Simulation summary

- AgRbS in P4/nmm, No. 129: TASK electron band mass 0.36 m₀